When NbCr(110) (space group Pm-3m) (4.3 Å slab) is calculated with PBEsol+SOC (remark: doubtful: it includes the strain energy of another functional's geometry), the surface energy σ is 2.77 J m-2.